P4/mmm TiAl(001) on P63mc InN(10-10) by r2SCAN+rVV10 => shortest distance across 1.96 Å, interface dipole 0.25 eV
GaGeTe on InSe by HSE06 with r2SCAN's spin-orbit shift => calculated lower sheet's gap 2.388 eV, calculated upper sheet's gap 1.585 eV
tetragonal TiSb2(110) on fergusonite NdNbO4(010) by r2SCAN+rVV10 => shortest distance across 1.85 Å, interface dipole 0.82 eV
tetragonal MoO2(100) on orthorhombic LiC(101) by r2SCAN+rVV10 => shortest distance across 1.99 Å, interface dipole 0.41 eV
orthorhombic Ni2Ge(001) on hexagonal ZnO(11-20) by r2SCAN+rVV10 => shortest distance across 1.94 Å, interface dipole -0.01 eV
interface of β-Al0.75In0.5Ga0.75O3 with β-Al1.25In0.25Ga0.5O3, strained to β-Ga2O3 (001) by a dielectric-dependent hybrid + spin-orbit coupling (remark: this method failed a lab check: barrier for holes) => hole barrier from the first layer into the second 0.345 eV
rhombohedral Al4C3(0001) with a TiO2(110) [P42/mnm] overlayer by r2SCAN+rVV10 with HSE06 band edges => valence offset (film less substrate) -2.51 eV, conduction offset (film less substrate) -1.28 eV
R-3m BaTiF6(11-20) on F-43m ZnTe(110) by r2SCAN+rVV10 => work of separation 0.14 J/m², shortest distance across 2.48 Å, interface dipole -0.12 eV
R3m BaTiO3(11-20) on Fm-3m K2Te(110) by r2SCAN+rVV10 => work of separation 0.79 J/m², shortest distance across 2.70 Å, interface dipole 0.17 eV
monoclinic HfTe3(001) on tetragonal LaOF(100) by r2SCAN+rVV10 (remark: this method failed a lab check: work of separation) => work of separation 0.35 J/m²
Pd3Sn on N-terminated diamond(001) by r2SCAN with HSE06 band edges (remark: this method failed its lab check) => electron barrier 3.42 eV, hole barrier 1.87 eV
I4/mcm Hf2Ge(101) on F-43m GaP(110) by r2SCAN+rVV10 (remark: this method failed a lab check: work of separation) => work of separation 1.94 J/m²
HfTi/Al2O3 gate stack by r²SCAN (remark: a learned potential made the glass) => work function of the parted electrode 3.528 eV, unrelaxed work of separation 4.094 J/m²
interface between V3Si and CdZnTe2(001) by r2SCAN with HSE06 band edges (remark: this method failed a lab check: a barrier's change between two contacts on one III–V crystal; this method failed a lab check: a barrier's change between two nitrides or other such compounds on Si or Ge) => electron barrier 0.71 eV, hole barrier 0.76 eV
interface of Pb0.5Ba0.5TiO3 with KSb0.25Nb0.75O3, strained to SrTiO3 (001) by a dielectric-dependent hybrid + spin-orbit coupling => hole barrier from the first layer into the second 1.351 eV, calculated first layer's gap 2.465 eV, calculated second layer's gap 3.339 eV
hexagonal Hf2S(10-12) on monoclinic MgWO4(11-1) by r2SCAN+rVV10 (remark: this method failed a lab check: work of separation) => work of separation 3.19 J/m²